Formula & Case & Method & Remark & Result \\
\hline
V_N near the SiO$_{2}$/GaN(1$\bar{1}$00) interface & 4.4 Å into the GaN from interface 1, at a site bonded to 4 Ga & DFT-HSE06 & one site in one model; this method missed its lab check & Fermi contact coupling of 69Ga at the atom carrying the most spin, charge state +2 47.9 MHz \\
V_As near the HfO$_{2}$/GaAs(110) interface & 7.1 Å into the GaAs from interface 1, the upper (110) face of GaAs against HfO2, at a site bonded to 4 Ga & DFT-HSE06 & one site in one model; this method missed its lab check & Fermi contact coupling of 69Ga at the atom carrying the most spin, charge state 0 1910.6 MHz \\
interstitial H near the interface of Al2O3 on In0.5Ga0.5As(110) & 0.2 Å into the amorphous Al2O3 from interface 2, the lower (110) face of In0.5Ga0.5As against Al2O3, bonded to 1 As at charge +1, bonded to 1 Al + 1 Ga at charge -1 & DFT-HSE06 & one site in one model; the H stays a proton, with its electrons on the stack's own atoms; this method missed its lab check & Fermi contact coupling of 69Ga at the atom carrying the most spin, charge state 0 1471.7 MHz \\
V_As near the In$_{0.5}$Ga$_{0.5}$As/InP(001) interface, with the In$_{0.5}$Ga$_{0.5}$As pseudomorphic & 6.6 Å into the In0.5Ga0.5As from interface 1, at a site bonded to 2 Ga + 2 In & DFT-HSE06 & one site in one model; this method missed its lab check & Fermi contact coupling of 69Ga at the atom carrying the most spin, charge state 0 1967.0 MHz \\
near-interface C_O plus H in an a-SiO$_{2}$/a-InGaZnO$_{4}$ stack & 6.4 Å into the amorphous InGaZnO4 from interface 2 & DFT-HSE06 & one site in one model; its depth differs with its charge; this method missed its lab check & Fermi contact coupling of 69Ga at the atom carrying the most spin, charge state +4 2743.6 MHz \\
complex of one oxygen vacancy and 2 hydrogen atoms near the interface of amorphous SiO$_{2}$ with the β-Ga$_{2}$O$_{3}$($\bar{2}$01) substrate & 1.0 Å into the β-Ga2O3 from interface 1 & DFT-HSE06 & one site in one model; the passivant doesn't stay bonded at the defect; this method missed its lab check & Fermi contact coupling of 69Ga at the atom carrying the most spin, charge state +3 1633.1 MHz \\
V_N near the Si$_{3}$N$_{4}$/GaN(1$\bar{1}$00) interface & 4.4 Å into the GaN from interface 2, at a site bonded to 4 Ga & DFT-HSE06 & one site in one model; this method missed its lab check & Fermi contact coupling of 69Ga at the atom carrying the most spin, charge state 0 931.9 MHz \\